Calculated properties

| crystal | space group | case | functional | calculated energy gap between occupied and unoccupied states [eV] |
|---|---|---|---|---|
| AgAlTe₂ | #122 | Sn_Te center, substitution level 1/16 | M05-2X | 3.429 |
| In₆Ga₆PN₉As₂ | #156 | middle impurity pair | BEEF-vdW | 0.000 |